According to HSE06 on r2SCAN geometries, an O atom (bonded to 3 Ga and 1 Zn; 3.95 Å from the defect) at an O vacancy (charge 0; the missing O was bonded to 3 Ga; nearest metals Ga at 1.5 Å, Ga at 1.6 Å, Ga at 2.3 Å, Ga at 3.4 Å and Ga at 3.4 Å) in a-GaZnO (Ga:Zn = 5:1) (remark: such values missed their lab check; a learned potential made the glass) has a ¹⁷O quadrupole coupling constant (C_Q) of 3.69 MHz.

According to DFT (r2SCAN), an O atom (bonded to 3 Ga at 1.82 to 1.91 Å) in amorphous In-Ga-Zn oxide (In:Ga:Zn = 1:3:2) (defect-free, quenched sample 8) (remark: such values missed their lab check; a learned potential made the glass) has a ¹⁷O quadrupole coupling constant (C_Q) of 5.53 MHz and a η (EFG) of 0.12.

According to HSE06 on r2SCAN geometries, an O atom (neighbours Zn at 1.87 Å (which has 3 O), Zn at 1.99 Å (4 O), Zn at 2.00 Å (4 O), Zn at 2.03 Å (4 O); 2.8 Å from the defect) at an O vacancy (charge +2; the missing O was bonded to 1 In and 3 Zn; nearest metals Zn at 1.6 Å, Zn at 2.2 Å, Zn at 2.2 Å, In at 3.2 Å and In at 3.3 Å) in amorphous In-Zn oxide (In:Zn = 1:2) (remark: such values missed their lab check; a learned potential made the glass; includes a lasting rearrangement of the glass) has a ¹⁷O quadrupole coupling constant (C_Q) of 2.31 MHz and a η (EFG) of 0.19.

According to DFT (r2SCAN), an O atom (bonded to 4 Zn; 2.79 Å from the defect) at an O vacancy holding one H (charge +1; as H on metal; the missing O was bonded to 1 In and 3 Zn; nearest metals Zn at 1.8 Å, In at 2.1 Å, Zn at 2.5 Å, Zn at 2.6 Å and Zn at 2.9 Å) in a-InZnO (In:Zn = 1:3) (remark: such values missed their lab check; a learned potential made the glass) has a ¹⁷O quadrupole coupling constant (C_Q) of 2.93 MHz and a η (EFG) of 0.22.